Calculations on SnPb7S6Se2 (space group P2/m) with DFT (PBEsol) yield a ΔHf of -0.53 eV per atom. With r²SCAN+D3(BJ)-ATM, we obtain for La4PtO8 (space group Cmmm) (at 3 GPa) a calculated smallest valence-to-conduction band gap at the same k-point of 2.502 eV. Calculations on Cu3Mn (space group Pm-3m) with r2SCAN meta-GGA (remark: not the ground state) yield an elastic Debye temperature θD of 341.3 K. With DFT-LDA, we obtain for GaNiCr4C2 (space group P-6m2) a V/N of 10.1 Å^3/atom.